First-principles data

crystal	case	method	remark	alloy formation energy referenced to the corresponding Ga2SeS and Ga2TeS sheets [meV per atom]
ordered GaTe0.375Se0.125S0.5	isolated sheet	SevenNet-l3i5 (machine-learned potential)	doubtful: the cell and its end members may not have kept one structure	-1.175